Computed values

Q: What does HSE06 give for the (100) surface of InGa4P2As3 (I-4m2) (4.0 Å film)?
A: The ionisation energy is 5.67 eV.

Task: estimate the LDA result for the (11-20) surface of RbGeO6I (P312) (7.6 Å thick film).
Answer: ionisation energy 6.34 eV

Q: What does HSE06@PBE give for the (100) surface of Cd6S5Te (C2) (12.6 Å thick film)?
A: The ionisation energy is 6.26 eV.

Task: estimate the HSE06 result for the (010) surface of MgBeCd2Te4 (Cm) (8.8 Å film).
Answer: ionisation energy 5.94 eV

Q: What does SOGGA give for the (110) surface of RbKCdO2 (I4mm) (5.6 Å film)?
A: The ionisation energy is 3.82 eV.

Task: estimate the N12 result for the (010) surface of Ca2ZnNAs (P21/m) (5.7 Å film).
Answer: ionisation energy 3.60 eV

Task: estimate the HSE06 result for the (010) surface of BiAlTe3 (P21/m) (12.4 Å film).
Answer: ionisation energy 5.48 eV

Task: estimate the PBEsol result for the (100) surface of FrK2NbO4 (I-42m) (9.7 Å thick film).
Answer: ionisation energy 5.43 eV

Q: What does PBEsol give for the (100) surface of avogadrite (KBF4) (Pnma) (8.6 Å film)?
A: The ionisation energy is 8.43 eV.

Q: What does BLYP+D3 give for the (11-20) surface of RbTlS (P3m1) (8.6 Å film)?
A: The ionisation energy is 2.91 eV.

Q: What does r2SCAN+SOC give for the (001) surface of Pb2CdS3 (Cmcm) (5.8 Å thick film)?
A: The ionisation energy is 4.83 eV.

Q: What does r2SCAN give for the (001) surface of BiF2Cl (Cmcm) (10.8 Å thick film)?
A: The ionisation energy is 8.24 eV.

Task: estimate the PBEsol result for the (100) surface of CsAc2F7 (Cmmm) (11.6 Å thick film).
Answer: ionisation energy 7.39 eV

Task: estimate the r2SCAN result for the (100) surface of CdHg2S3 (Cmc21) (12.4 Å thick film).
Answer: ionisation energy 5.48 eV

Task: estimate the PBEsol result for the (010) surface of SbAlTe3 (P21/m) (8.1 Å thick film).
Answer: ionisation energy 5.26 eV

Q: What does rVV10 give for a 2D sheet of Cu2CrS4 (P-42m) (thickness 1 layer)?
A: The ionisation energy is 5.51 eV.

Q: What does WC give for the (100) surface of Bi2Se3 (P21/m) (21.7 Å film)?
A: The ionisation energy is 5.60 eV.

Task: estimate the PBEsol result for the (100) surface of Tl2PtCl5Br (I4mm) (6.9 Å thick film).
Answer: ionisation energy 6.75 eV

Q: What does PBEsol give for the (010) surface of Rb4Au2O (C2/m) (4.3 Å film)?
A: The ionisation energy is 2.44 eV.

Task: estimate the PBEsol result for a neutral Rh vacancy in a sheet of BiRhBr6 (32-atom cell).
Answer: ionisation energy 6.55 eV

Task: estimate the PBEsol result for the (010) surface of MgCu2SiSSe3 (Cm) (7.9 Å thick film).
Answer: ionisation energy 5.66 eV

Q: What does PBEsol give for the (010) surface of HgGeSe (P21/m) (5.9 Å thick film)?
A: The ionisation energy is 4.85 eV.

Q: What does r2SCAN+D3(BJ) give for a 2D sheet of SiAsS (P-1) (thickness 1 layer)?
A: The ionisation energy is 5.78 eV.

Task: estimate the HSE12 result for a 2D sheet of Pb2CdI6 (P-31m) (thickness 1 layer).
Answer: ionisation energy 7.01 eV

Q: What does r2SCAN give for the (010) surface of SrSn2Te3 (C2/m) (13.7 Å film)?
A: The ionisation energy is 5.06 eV.

Task: estimate the SCAN+rVV10 result for the (010) surface of ordered Mg0.5Hg0.5S (Cm) (6.2 Å thick film).
Answer: ionisation energy 6.11 eV

Task: estimate the PBEsol result for the (010) surface of CuSbSe (Pnma) (6.1 Å film).
Answer: ionisation energy 4.83 eV

Task: estimate the HISS result for the (110) surface of MgCd4O5 (I4/mmm) (4.6 Å film) (remark: doubtful: this k-mesh is coarse for a metal).
Answer: ionisation energy 5.63 eV

Task: estimate the LDA result for the (100) surface of In4AlAs2Sb3 (Imm2) (8.9 Å film).
Answer: ionisation energy 4.72 eV

Q: What does r2SCAN give for the (100) surface of In3Ga2As3Sb2 (Imm2) (4.3 Å thick film)?
A: The ionisation energy is 4.91 eV.

Task: estimate the r2SCAN result for the (010) surface of HgZn2O3 (Fdd2) (5.1 Å thick film).
Answer: ionisation energy 5.88 eV

Task: estimate the r2SCAN+D3(BJ) result for a neutral Te vacancy (site 1 of 2) in a sheet of CuAlTe2 (36-atom cell).
Answer: ionisation energy 4.79 eV